HSE06 ΔSCF on r²SCAN+rVV10 geometries run on bare monoclinic HfO2(001), surface Hf atom (bonded to 4 O, and to N of the adsorbate; 0.7 Å below the adsorbate-free surface's top heavy atom) beside intact adsorbed SiMe2(NMe2)2, coverage 0.95 per nm² (remark: its lab check passed, but had no case like this; the surface is metastable, as it has a lower form; its calibration, in a metal, may not carry over; a bond of the surface opens; less sure for a transition metal in a compound) finished: EB(Hf 4f7/2) (adsorbate-free surface E_vac = 0, calibrated to one experimental line) = 22.26 eV